rev-vdW-DF2//r2SCAN+rVV10 predicts that the reaction Ru(cymene)(chd·H)* + H2 → Ru(chd·H)(H2)* + cymene (with the co-reactant's H-H bond parted) on amorphous HfO2 with 6.7 OH per nm², carrying the product of O-H* + Ru(cymene)(chd) → O-Ru(cymene)(chd·H)* (1.19 nm² cell) (remark: not checked against measurements; a lower path may exist; a structure isn't fully relaxed; crowded by its periodic images; one patch of a glass that a learned potential made; the saddle may be that of another motion) has an activation barrier (from the adsorbed state) of 1.41 eV and a transition-state energy (relative to the separated reactants) of 1.30 eV.